| Formula | Case | Theory | Remark | Result |
|---|---|---|---|---|
| isolated Na⁰–Cr⁰ atom pair | lowest-lying state found, central collision (b = 0), energy in the centre-of-mass frame | scalar-relativistic PBE0 | not checked against measurements | closest-approach distance at 1 eV 2.001 Å; closest-approach distance at 3 eV 1.744 Å; closest-approach distance at 10 eV 1.421 Å; closest-approach distance at 30 eV 1.153 Å; closest-approach distance at 100 eV 0.864 Å; closest-approach distance at 300 eV 0.608 Å |
| isolated neutral Zr–Zr atom pair | lowest-lying state found, central collision (b = 0), energy in the centre-of-mass frame | scalar-relativistic r²SCAN | not checked against measurements; r2SCAN's free Zr atom has a configuration that isn't the lowest in CCSD(T) | closest-approach distance at 1 eV 1.796 Å; closest-approach distance at 3 eV 1.725 Å; closest-approach distance at 10 eV 1.585 Å; closest-approach distance at 30 eV 1.398 Å; closest-approach distance at 100 eV 1.147 Å; closest-approach distance at 300 eV 0.907 Å |
| isolated N⁰–La⁰ atom pair | lowest-lying state found, central collision (b = 0), energy in the centre-of-mass frame | scalar-relativistic ωB97M-V | not checked against measurements | closest-approach distance at 1000 eV 0.4588 Å; closest-approach distance at 3000 eV 0.2968 Å |
| an isolated pair of neutral Rh and Au atoms | lowest electronic state found, head-on collision, by centre-of-mass energy | scalar-relativistic Hartree-Fock | not checked against measurements | closest-approach distance at 1000 eV 0.742 Å; closest-approach distance at 3000 eV 0.545 Å |
| isolated Xe⁰–Hg⁰ atom pair | lowest-lying state found, central collision (b = 0), energy in the centre-of-mass frame | scalar-relativistic Hartree-Fock | not checked against measurements | closest-approach distance at 1000 eV 0.787 Å; closest-approach distance at 3000 eV 0.576 Å |
| isolated K⁰–Cd⁰ atom pair | lowest-lying state found, central collision (b = 0), energy in the centre-of-mass frame | scalar-relativistic r²SCAN | not checked against measurements | closest-approach distance at 1 eV 2.551 Å; closest-approach distance at 3 eV 2.165 Å; closest-approach distance at 10 eV 1.737 Å; closest-approach distance at 30 eV 1.406 Å; closest-approach distance at 100 eV 1.080 Å; closest-approach distance at 300 eV 0.822 Å |
| isolated Ar⁰–Ge⁰ atom pair | lowest-lying state found, central collision (b = 0), energy in the centre-of-mass frame | scalar-relativistic r²SCAN | not checked against measurements | closest-approach distance at 1 eV 2.132 Å; closest-approach distance at 3 eV 1.873 Å; closest-approach distance at 10 eV 1.573 Å; closest-approach distance at 30 eV 1.300 Å; closest-approach distance at 100 eV 0.999 Å; closest-approach distance at 300 eV 0.735 Å |
| isolated Mg⁰–Lu⁰ atom pair | lowest-lying state found, central collision (b = 0), energy in the centre-of-mass frame | scalar-relativistic MP2 | not checked against measurements | closest-approach distance at 1000 eV 0.533 Å; closest-approach distance at 3000 eV 0.3674 Å |
| an isolated pair of neutral Hf and Pt atoms | lowest electronic state found, head-on collision, by centre-of-mass energy | scalar-relativistic MP2 | not checked against measurements; lacks spin-orbit coupling, which matters here | closest-approach distance at 30 eV 1.425 Å; closest-approach distance at 100 eV 1.202 Å |
| isolated P⁰–Ba⁰ atom pair | lowest-lying state found, central collision (b = 0), energy in the centre-of-mass frame | scalar-relativistic PBE0 | not checked against measurements | closest-approach distance at 1 eV 1.977 Å; closest-approach distance at 3 eV 1.872 Å; closest-approach distance at 10 eV 1.669 Å; closest-approach distance at 30 eV 1.427 Å; closest-approach distance at 100 eV 1.128 Å; closest-approach distance at 300 eV 0.831 Å |
| isolated B⁰–Si⁰ atom pair | lowest-lying state found, central collision (b = 0), energy in the centre-of-mass frame | scalar-relativistic LDA | not checked against measurements | closest-approach distance at 1000 eV 0.2675 Å; closest-approach distance at 3000 eV 0.1446 Å |
| an isolated pair of neutral In and Xe atoms | lowest electronic state found, head-on collision, by centre-of-mass energy | scalar-relativistic LDA | not checked against measurements | closest-approach distance at 1000 eV 0.736 Å; closest-approach distance at 3000 eV 0.530 Å |